DFT results

* Cd₂HgS₃ [I4̄m2]: DFT (PBEsol) cell volume per atom 24.9 Å³ per atom
* Sr₂ZrSnO₆ [I4/m]: DFT (PBEsol) cell volume per atom 13.5 Å³ per atom
* hcp Fe, ε_[112̄0] = -1.5%, uniaxial: EAM (force field) strain-induced change in total energy 0.882 meV/atom, uniaxial stress (+ tensile, − compressive) -1.761 GPa
* WMoO₆ [P4/mmm], P4/mmm site ordering, fraction of unlike pairs = 67%: r2SCAN+rVV10 (remark: doubtful: it includes the strain energy of another functional's geometry) energy relative to the Fm3̄m ordering -0.436 meV/atom
* CoV₂ [Fm3̄m]: DFT (PBEsol) cell volume per atom 13.8 Å³ per atom
* Hf₂ZrS₂Se₄ [Cm]: DFT (PBEsol) (remark: doubtful: it includes the strain energy of another functional's geometry) formation energy -1.42 eV per atom
* ZrSiC2 [P3m1]: DFT (r2SCAN) directionally averaged hole effective mass (harmonic mean) 1.046 m_e
* HfNb₂CN₂ [P3m1], [11̄00], [0001] shear strain component = +2.25%: DFT (PBEsol) mean density of states in a window of roughly ±0.2 eV centred on EF 0.393 states/eV per atom, strain-induced change in total energy 4.088 meV/atom, shearing stress 5.151 GPa